gas-phase dissociation SiMe3(CF3) → SiMe2(CF3) + CH3
functional: PBE0-D3(BJ)//ωB97X-D3(BJ)
remark: not checked against measurements
bond cleavage energy at 0 K: 3.86 eV

gas-phase SiH3OO fragmentation yielding O2 and SiH3, parent molecule: silylperoxyl radical
functional: r2SCAN-D4//ωB97X-D3(BJ)
remark: not checked against measurements
bond cleavage energy at 0 K: 1.81 eV

the gas-phase dissociation Mo(CO)2(N2) → Mo(CO)(N2) + CO
functional: B2GP-PLYP-D3(BJ)//ωB97X-D3(BJ)
remark: not checked against measurements; a ground state's spin is unsure
bond cleavage energy at 0 K: 2.79 eV

the gas-phase dissociation ZrCp2 → ZrCp + Cp
functional: B2GP-PLYP-D3(BJ)//ωB97X-D3(BJ)
remark: not checked against measurements; a ground state's spin is unsure
bond cleavage energy at 0 K: 5.11 eV

the gas-phase dissociation SnH2(OMe)2 → SnH2(OMe) + OCH3
functional: r2SCAN-D4//ωB97X-D3(BJ)
remark: not checked against measurements
bond cleavage energy at 0 K: 3.07 eV

cleavage of the SiH2Cl–Cl bond in gas-phase SiH2Cl2
functional: B2GP-PLYP-D3(BJ)//ωB97X-D3(BJ)
remark: not checked against measurements
bond cleavage energy at 0 K: 4.65 eV

gas-phase W(CO)5(PH3) fragmentation yielding W(CO)4(PH3) and CO
functional: B2GP-PLYP-D3(BJ)//ωB97X-D3(BJ)
remark: not checked against measurements
bond cleavage energy at 0 K: 2.07 eV

cleavage of the HfF–H bond in gas-phase HfHF
functional: PBE0-D3(BJ)//ωB97X-D3(BJ)
remark: not checked against measurements
bond cleavage energy at 0 K: 2.65 eV

gas-phase dissociation SnH3(NMe2) → SnH3 + NMe2
functional: r2SCAN-D4//ωB97X-D3(BJ)
remark: not checked against measurements
bond cleavage energy at 0 K: 2.26 eV

gas-phase dissociation SbCl2(NMe2) → SbCl2 + NMe2
functional: CCSD(T)//ωB97X-D3(BJ)
remark: not checked against measurements
bond cleavage energy at 0 K: 2.48 eV

cleavage of the CO–Br bond in gas-phase COBr
functional: B2GP-PLYP-D3(BJ)//ωB97X-D3(BJ)
remark: not checked against measurements
bond cleavage energy at 0 K: -0.08 eV

gas-phase dissociation B(SiMe3)Cl2 → BCl2 + SiMe3
functional: CCSD(T)//ωB97X-D3(BJ)
remark: not checked against measurements
bond cleavage energy at 0 K: 3.87 eV

Pt(CO) → Pt + CO (gas phase)
functional: B2GP-PLYP-D3(BJ)//ωB97X-D3(BJ)
remark: not checked against measurements; includes a large, rough spin-orbit shift; a ground state's spin is unsure
bond cleavage energy at 0 K: 3.04 eV

gas-phase B(GeH3)Cl2 fragmentation yielding BCl2 and GeH3
functional: r2SCAN-D4//ωB97X-D3(BJ)
remark: not checked against measurements
bond cleavage energy at 0 K: 3.21 eV

gas-phase dissociation Si(SiMe3)Cl3 → Si(SiMe3)Cl2 + Cl
functional: r2SCAN-D4//ωB97X-D3(BJ)
remark: not checked against measurements
bond cleavage energy at 0 K: 4.51 eV

gas-phase dissociation SiCl3(dmae) → SiCl2(dmae) + Cl, dmae: 2-dimethylaminoethoxo
functional: B2GP-PLYP-D3(BJ)//ωB97X-D3(BJ)
remark: not checked against measurements
bond cleavage energy at 0 K: 4.47 eV

cleavage of the SnCl3(PH3)–Cl bond in gas-phase SnCl4(PH3)
functional: r2SCAN-D4//ωB97X-D3(BJ)
remark: not checked against measurements
bond cleavage energy at 0 K: 3.36 eV

gas-phase dissociation MoCl2(PMe3) → MoCl2 + PMe3
functional: ωB97M-V//ωB97X-D3(BJ)
remark: not checked against measurements
bond cleavage energy at 0 K: 1.78 eV

gas-phase dissociation ZrCpMe2 → ZrMe2 + Cp
functional: B2GP-PLYP-D3(BJ)//ωB97X-D3(BJ)
remark: not checked against measurements; a ground state's spin is unsure
bond cleavage energy at 0 K: 4.74 eV

the gas-phase dissociation CH2(SiMe3)2 → CH2SiMe3 + SiMe3, parent molecule: bis(trimethylsilyl)methane
functional: ωB97M-V//ωB97X-D3(BJ)
remark: not checked against measurements
bond cleavage energy at 0 K: 4.03 eV

the gas-phase dissociation Ga(GeH3)Cl2 → Ga(GeH3)Cl + Cl
functional: CCSD(T)//ωB97X-D3(BJ)
remark: not checked against measurements
bond cleavage energy at 0 K: 4.27 eV

cleavage of the Zr(NH2)2–Cl bond in gas-phase ZrCl(NH2)2
functional: CCSD(T)//ωB97X-D3(BJ)
remark: not checked against measurements; a ground state's spin is unsure
bond cleavage energy at 0 K: 5.47 eV

the gas-phase dissociation SiH2ClBr → SiH2Cl + Br
functional: B2GP-PLYP-D3(BJ)//ωB97X-D3(BJ)
remark: not checked against measurements
bond cleavage energy at 0 K: 3.93 eV

cleavage of the IrO(OH)–O bond in gas-phase IrO2(OH)
functional: PBE0-D3(BJ)//ωB97X-D3(BJ)
remark: not checked against measurements
bond cleavage energy at 0 K: 4.50 eV